Computed values

trigonal PbSnCSe (P3m1, No. 156)
functional: DFT-LDA
volume: 23 Å³/atom

orthorhombic ordered Si0.5Ge0.25Sn0.25 (Pmm2, No. 25)
functional: PW91
volume: 25 Å³/atom

trigonal Sn3N4 (P31c, No. 159)
functional: GGA-PBE
volume: 17 Å³/atom

B20 CoSi (P213)
functional: PET-MAD-S 1.6 (machine-learned potential)
volume: 10 Å³/atom